optB88-vdW//rev-vdW-DF2 gives NbI5(a) → NbI4(a) + I(a) on Si-terminated NbSi2(10-12) predosed to a coverage of 7.8 Cl atoms/nm² (1.53 nm² cell) (remark: the same calculation in rev-vdW-DF2 missed its lab check on clean surfaces' barriers; the surface itself rearranges; the layer rearranges into a lower form than its reference; an adsorbed state may be short-lived; it may split as it lands; the layer has a lower arrangement that the search missed; counts from the reactant's rearranged layer; the top may be too high, as its layer is in a higher form than the reactant's; no saddle, as the path falls straight to the products) an energy barrier of the proposed pathway from the adsorbed reactant of 0.10 eV.

optB88-vdW//rev-vdW-DF2 predicts that the bond-breaking step RuOF4* → RuOF3* + fluorine adatom on ruthenium (0001) with a preadsorbed C2H5 density of 4.9 nm⁻² (1.02 nm² cell) (remark: the same calculation in rev-vdW-DF2 missed its lab check on clean surfaces' barriers; the layer has a lower arrangement that the search missed; the layer rearranges into a higher form than its reference, and a lower one may exist; the search may have missed a lower arrangement of the layer; the barrier may be far too high, as the top wasn't joined to the reactant; no saddle, as the path falls straight to the products) has an energy barrier of the proposed pathway from the adsorbed reactant of 0.34 eV.